Calculated properties

Formula, Space group, System, Method, Result, observed
CsCl-type CoSi, Pm-3m, (110) surface, r2SCAN, work function Φ 4.9 eV, CoSi (P213): work function 4.87 eV (polycrystal)
ScInTe3, R3m, (0001) surface, r2SCAN, specific surface energy 0.1 J/m^2, -